First-principles data

ZrGeO4 (Cmmm), -1.5% biaxial strain in the (001) plane | DD-PBE0 | calculated band-gap energy: 3.64 eV
tetragonal AgInS₂, +2% strain along the [100] axis, no transverse cell relaxation | HSE06 hybrid DFT | calculated band-gap energy: 1.50 eV; vs experiment: unstrained AgInS2 (chalcopyrite, I-42d): band gap 1.9 eV (298 K, low-temperature form)